DFT results

According to DFT (r2SCAN), YU3P4 (yttrium uranium phosphide) (No. 65) has an energy of formation of -1.47 eV per atom.
According to DFT (r2SCAN), MgZrAuZn intermetallic (No. 216) has an energy of formation of -0.46 eV per atom.
At the DFT (r2SCAN) level, NbPtCu4 intermetallic (No. 216) shows an energy of formation of -0.19 eV per atom.
At the DFT (r2SCAN) level, SrPdPt2Si2 (strontium palladium platinum silicide) (No. 164) shows an energy of formation of -0.90 eV per atom.
According to DFT (r2SCAN), Hf8C4N (No. 166) has an energy of formation of -0.98 eV per atom.
At the DFT (r2SCAN) level, Ca3Cu2Si4O14 (No. 15) shows an energy of formation of -2.62 eV per atom.
At the r²SCAN+U level, Mg2Mn3O7 (magnesium manganese oxide) (No. 2) shows an energy of formation of -2.31 eV per atom.
According to DFT (r2SCAN), Hf3Mn7Fe2 (R-3m) has an energy of formation of -0.03 eV per atom.
According to DFT (r2SCAN), Ti12PtAl3 intermetallic (No. 123) has an energy of formation of -0.33 eV per atom.
According to DFT (r2SCAN), Ba12Pd5O2 (barium palladium oxide) (No. 12) has an energy of formation of -0.85 eV per atom.
According to DFT (r2SCAN), K2Li3GaO4 (potassium lithium gallium oxide) (No. 14) has an energy of formation of -1.96 eV per atom.
At the r²SCAN+rVV10 level, K2Mg2BiSb (potassium magnesium bismuth antimonide) (No. 99) shows an energy of formation of -0.68 eV per atom.
At the DFT (r2SCAN) level, SmDyCF2 (No. 156) shows an energy of formation of -2.67 eV per atom.
According to DFT (r2SCAN), YNiPt (Imma) has an energy of formation of -0.86 eV per atom.
At the DFT (r2SCAN) level, Y2Ni3Ir intermetallic (No. 166) shows an energy of formation of -0.53 eV per atom.
At the DFT (r2SCAN) level, ScMgZn11 intermetallic (No. 12) shows an energy of formation of -0.13 eV per atom.
According to DFT (r2SCAN), Ba3CaTe2O9 (No. 164) has an energy of formation of -2.36 eV per atom.
At the DFT (r2SCAN) level, Ca2Mg5Pt3 (Cmc21) shows an energy of formation of -0.73 eV per atom.
At the DFT (r2SCAN) level, Bi2CuNbO6 (bismuth copper niobium oxide) (No. 14) shows an energy of formation of -1.69 eV per atom.
According to DFT (r2SCAN), CaNiSi (calcium nickel silicide) (No. 14) has an energy of formation of -0.60 eV per atom.
According to r²SCAN+rVV10, C7H4BrN3O2 (P21/c) has an energy of formation of -0.01 eV per atom.
According to r²SCAN+U, CuCoTeO6 (No. 7) has an energy of formation of -0.98 eV per atom.
According to DFT (r2SCAN), Zn13In intermetallic (No. 226) has an energy of formation of 0.01 eV per atom.
According to DFT (r2SCAN), La2Co3 intermetallic (No. 43) has an energy of formation of 0.06 eV per atom.
At the DFT (r2SCAN) level, V5RuSi2 (vanadium ruthenium silicide) (No. 115) shows an energy of formation of -0.63 eV per atom.
At the DFT (r2SCAN) level, K3ScTa2O8 (potassium scandium tantalum oxide) (No. 164) shows an energy of formation of -2.88 eV per atom.
At the DFT (r2SCAN) level, Ca2Ag3 (Cmce) shows an energy of formation of -0.26 eV per atom.
According to r²SCAN+rVV10, C6H4CoN4O2 (No. 19) has an energy of formation of -0.15 eV per atom.
At the DFT (r2SCAN) level, Ag3Co(CN)6 (P-31m) shows an energy of formation of 0.36 eV per atom.
At the DFT (r2SCAN) level, Tm5(BO3)2F9 (No. 15) shows an energy of formation of -4.03 eV per atom.
At the DFT (r2SCAN) level, Mg3Pd (Cmcm) shows an energy of formation of -0.38 eV per atom.
According to DFT (r2SCAN), KZnBP2O8 (No. 15) has an energy of formation of -2.41 eV per atom.